{"formula": "Sc6C2O2N", "sg": "C2/m", "xc": "r²SCAN", "shear modulus μ [GPa]": 113, "Young modulus [GPa]": 272, "transverse contraction ratio": 0.20, "theoretical density [g/cm^3]": 3.95, "bulk modulus B [GPa]": 152, "A^U": 0.10}